DFT results

| compound | case | theory | remark | specific resistance added to the clean boundary's [fΩ m²] | specific resistance [fΩ m²] | mean electron reflection probability [%] | Landauer conductance per area [×10¹⁵ S/m²] |
|---|---|---|---|---|---|---|---|
| Σ3 (111) symmetric tilt grain boundary about the [1-10] axis in CsCl-type NiAl, with Ag substituting for Ni | 1.76 solute atoms per nm² | PBEsol + Landauer transport | the same calculation in r2SCAN missed its lab check on pure metals' clean boundaries; may not be converged | 0.055 | 0.734 | 44.3 | 0.6037 |
| F at an interstitial site of the (112)[1-10] STGB in θ-CuAl2 | 1.21 solute atoms per nm² | r²SCAN + Landauer transport | this method missed its lab check on pure metals' clean boundaries; may include another fault beside the boundary; a lower structure may exist; may not be converged | 0.12 | 0.708 | 41.3 | 0.5837 |